Simulation summary

crystal & symmetry & system & functional & remark & result \\
\hline
wurtzite gallium(III) nitride & - & Ni in an interstitial position, spin-polarized, total moment 1 μB at charge state +1 and 0 μB at charge state 0 & HSE & from an extrapolated curve; such barriers missed their lab check, and real ones can be far lower & classical capture barrier from the configuration-coordinate curves (electron capture at charge +1) 0.00 eV; classical capture barrier from the configuration-coordinate curves (hole capture at charge 0) 1.31 eV \\
transition state (TS) of CH$_{3}$CH$_{2}$SH(g) + cyclo[NHSiH$_{2}$NHSiH$_{2}$](g) → CH$_{3}$CH$_{2}$SSiH$_{2}$NHSiH$_{2}$NH$_{2}$(g) & - & singlet path; second reactant: a molecular model of a silazane ring of two Si; surface modeled: silicon nitride & ωB97X-D3(BJ) & - & magnitude of the imaginary frequency 1302 cm-1; total Hirshfeld charge on the first reactant's atoms 0.04 e \\
reaction RuH2(PF3)4(g) + 18 Al(CH3CH(CH2)CH3)3(g) → RuAl6(s) + 12 Al(CH3CH(CH2)CH3)2F(g) + 8 CH3CH(CH3)CH3(g) + 22 CH3C(CH2)CH3(g) + 2 H2(g) + 4 PH3(g) & - & - & optB88-vdW//rev-vdW-DF2 & this method missed its lab check, putting depositions too far uphill & electronic reaction energy -0.90 eV; reaction free energy with each gas at 1 bar (200 °C) -25.73 eV; reaction free energy with each gas at 1 bar (300 °C) -30.40 eV; reaction free energy with each gas at 1 bar (400 °C) -35.02 eV \\
Al substituting for one Ir atom at a depth of 0.6 Å in Si-terminated IrSi(011) & - & off-site relaxation of Al, indices for a cell with b < a < c & rev-vdW-DF2 & this method missed its lab check on pure metals; reference state: a whole plane shifted sideways, so it may depend on the slab's size & segregation energy (from the like site 3.5 Å deep, negative if this site is favored) 0.02 eV \\
CoSi thermal ALD with alternating Co(CH$_{2}$CHCH$_{2}$)(CO)$_{3}$ and Si$_{2}$H$_{6}$ pulses, Co(CH$_{2}$CHCH$_{2}$)(CO)$_{3}$ first, on CoSi(100) with mixed Co–Si termination & - & doses: 10 Pa for 2 s then 100 Pa for 10 s, with 5 s purges & a mean-field microkinetic model on r2SCAN+rVV10//rev-vdW-DF2 (worse than guessing on published processes) & this model missed its lab check; growth from the precursor alone may be false; the model has no sink for the precursor's carbon, so any that stays limits growth; the slab's lower magnetic state isn't used; no growth of CoSi, with solid SiC favoured; that may be false, as this functional puts deposition too far uphill; not yet steady & net Co growth per cycle (100 °C) 0.057 atoms/nm²; net Si growth per cycle (100 °C) 0.12 atoms/nm² \\
an isolated pair of neutral Si and Pd atoms & - & lowest electronic state found, the interaction energy over the bare nuclei's repulsion & scalar-relativistic r2SCAN & not checked against measurements & screening function (0.2 Å apart) 0.248; screening function (0.25 Å apart) 0.190; screening function (0.3 Å apart) 0.150; screening function (0.35 Å apart) 0.122; screening function (0.4 Å apart) 0.0990; screening function (0.45 Å apart) 0.0797 \\
reaction HMe-amd* → Me-amd* + H* on Al/Co-terminated CoAl(110) & - & HMe-amd: N,N'-dimethylacetamidine, Me-amd: N,N'-dimethylacetamidinate & rev-vdW-DF2 & this method missed its lab check & activation barrier from the adsorbed reactant 0.72 eV; energy of the transition state relative to the gas-phase reactant -1.14 eV \\
single interstitial Ag atom in a-SiO$_{2}$ & - & in charge state +1, mean value across supercells & PBEsol on r2SCAN geometries & the same calculation in r2SCAN missed its lab check; a learned potential made the glass & barrier to migrate 10 Å from its lowest site 0.50 eV \\
reaction Cu(dmap)2* → Cu(CH3N(CH3)CH2C(CH3)O)(dmap)* + H* on Al-terminated θ-CuAl2(001) precovered with 15.9 Al per nm² & - & 1.83 nm² cell, dmap: 1-dimethylamino-2-propoxide & harmonic transition-state theory on optB88-vdW//rev-vdW-DF2 & the same calculation in rev-vdW-DF2 missed its lab check on clean surfaces' barriers; an adsorbed state may be short-lived; may be too fast, as any rise to the separated fragments isn't counted & log10 of the forward rate constant in s⁻¹ (200 °C) -1.2; log10 of the forward rate constant in s⁻¹ (300 °C) 1.3; log10 of the forward rate constant in s⁻¹ (400 °C) 3.1 \\
monoclinic ZrO$_{2}$($\bar{1}$11), hydroxylated (4.5 bridging OH per nm²) & - & reaction Ru(dmbd)(CO)3 → Ru(dmbd)(CO)2* + CO (Ru(dmbd)(CO)3 = tricarbonyl(2,3-dimethylbutadiene)ruthenium), 1.33 nm² periodic slab model & r2SCAN+rVV10 & this method missed its lab check on barriers & activation barrier (from the adsorbed state) 1.39 eV; transition-state energy (relative to the separated reactants) 0.45 eV \\
gas-phase reaction HfCpCl3 + Si(OH)2(OSiH3)2 → Hf(OSi(OH)(OSiH3)2)Cl3 + CpH & - & second reactant: a molecular model of a geminal silanol; surface modeled: silica & transition-state theory with Eckart tunneling on r2SCAN-D4//ωB97X-D3(BJ) & not checked against measurements; another of the model's groups binds in the highest saddle, which may lie too low; part of the path wasn't followed, so the barrier may be higher & log10 of the rate constant in cm³ molecule⁻¹ s⁻¹ (100 °C, high-pressure limit) -21.8; log10 of the rate constant in cm³ molecule⁻¹ s⁻¹ (200 °C, high-pressure limit) -21.0; log10 of the rate constant in cm³ molecule⁻¹ s⁻¹ (300 °C, high-pressure limit) -20.5; log10 of the rate constant in cm³ molecule⁻¹ s⁻¹ (400 °C, high-pressure limit) -20.1 \\
NiSi(111) slab with one Ga atom substituted at the Ni site 4.0 Å below its Ni/Si-terminated surface & - & b < a < c setting & r2SCAN+rVV10 on rescaled rev-vdW-DF2 geometries & the same calculation in rev-vdW-DF2 missed its lab check on pure metals & substitution energy (Ga taken from gaseous GaH3 minus 3/2 H2, Ni returned to ferromagnetic solid Ni) 0.88 eV \\
isolated Mg⁰–Rb⁰ atom pair & - & minimum-energy electronic state among those found & scalar-relativistic r2SCAN & - & highest occupied orbital energy (3 Å apart) -2.42 eV; highest occupied orbital energy (3.25 Å apart) -2.44 eV; highest occupied orbital energy (3.5 Å apart) -2.47 eV \\
the reaction Rh(CH3NC(CH3)NCH2)(CO)2* → Rh(CO)2* + CH3NC(CH3)NCH2* on Rh(111) & - & - & optB88-vdW//rev-vdW-DF2 & the same calculation in rev-vdW-DF2 missed its lab check; a bond is so stretched that an adsorbate may be little more than its pieces; a ligand is bound by another atom than usual & activation barrier from the adsorbed reactant 0.28 eV \\
m-hafnium dioxide & - & Si substitutional on Hf neighboring an O self-interstitial, charge +1, spin 1/2, about C1 symmetry, nucleus: Hf with 8 O at 2.03 to 2.68 Å, 2.68 Å from the atom with the most spin & PBEsol on HSE06 geometries & the isotropic part lacks core polarization & isotropic ¹⁷⁷Hf hyperfine coupling a -2.35 MHz; axial ¹⁷⁷Hf hyperfine coupling b (A∥ = a + 2b) -0.29 MHz \\
diamond (carbon) & - & Sn substitutional neighboring H in an interstitial position, charge +1, atom: C with 4 C at 1.54 to 1.55 Å and 1 Sn at 2.57 Å, 1.8 Å from the defect & PBEsol ΔSCF on r2SCAN geometries & such values missed their lab check & core-level C 1s binding-energy shift (relative to the perfect crystal) 1.41 eV \\
the gas-phase dissociative ionization e⁻ + SiMe2F(NHSiMe3) → SiMeF(NHSiMe3) + CH3⁺ + 2 e⁻ & - & - & B2GP-PLYP-D3(BJ)//ωB97X-D3(BJ) & not checked against measurements & thermochemical threshold energy at 0 K 13.75 eV \\
Cu (111), bare & - & reaction RuCpEt(CO)2 → C9H9O2Ru* + H* (by C-H scission; RuCpEt(CO)2 = dicarbonyl(cyclopentadienyl)(ethyl)ruthenium), 0.88 nm² periodic slab, gas held at 10 Pa & transition-state theory on rev-vdW-DF2//r2SCAN+rVV10 & this method missed its lab check on sticking probabilities; a lower path may exist; with estimated vibrations & log10 of the rate constant of the reaction from the adsorbed state in s⁻¹ (250 °C) -1.9 \\
InGaZnO$_{4}$ with an amorphous structure & - & O atom (bonded to 2 In and 1 Ga; 3.86 Å from the defect) at interstitial H (charge +1; as a hydroxyl; nearest metals In at 2.3 Å, Ga at 2.4 Å, In at 2.5 Å, Ga at 2.6 Å and Ga at 2.9 Å) & r²SCAN & such values missed their lab check; a learned potential made the glass & quadrupole coupling C_Q of ¹⁷O 5.01 MHz; field-gradient asymmetry η 0.71 \\
single V atom on freestanding 1T-HfS$_{2}$ monolayer with two S vacancies at nearest sites on opposite faces & - & - & RPBE on r2SCAN+rVV10 geometries & not checked against measurements & barrier to pass through the sheet from where it lands 1.74 eV \\
Ir & Fm-3m & B step (close-packed, with a triangular microfacet) on the (111) surface, unreconstructed, one layer high & RPBE on rescaled PBEsol geometries & not checked against measurements; not resolved from the numerical error & step-step repulsion coefficient A (in an energy per length of A/w² for terraces of width w) 434 meV Å \\
HCl adsorbed on the (110) facet of Al$_{3}$Ti with Al as the terminating layer & - & - & rev-vdW-DF2 & - & zero-point energy change on adsorption 0.01 eV; net Bader charge on the adsorbate -0.11 e; work function change on adsorption (one adsorbate per 1.4 nm²) 0.27 eV; highest harmonic wavenumber of the adsorbate 2482 cm-1 \\
wurtzite ZnO with 33.3% Be on the cation sublattice & - & cell and ions relaxed to zero stress, one Zn$_{32}$Be$_{16}$O$_{48}$ SQS cell, single ferroelectric domain & r²SCAN & the same calculation in r2SCAN+rVV10 missed its lab check & piezoelectric constant d33 6.2 pm/V; piezoelectric constant d31 -3.3 pm/V; piezoelectric constant d15 -6.4 pm/V; piezoelectric constant d33,f of a clamped film (along c) 3.28 pm/V \\
fluorite-type cobalt disilicide & - & structure optimized with r2SCAN & r2SCAN + Boltzmann transport with a constant mean free path & not checked against measurements & transverse orbital magnetoresistance Δρ/ρ (averaged over three axes, with field times mean free path at 100 T nm) 0.18 %; transverse orbital magnetoresistance Δρ/ρ (averaged over three axes, with field times mean free path at 1000 T nm) 6.9 %; longitudinal orbital magnetoresistance Δρ/ρ (averaged over three axes, with field times mean free path at 100 T nm) 0.14 %; longitudinal orbital magnetoresistance Δρ/ρ (averaged over three axes, with field times mean free path at 1000 T nm) 5.4 % \\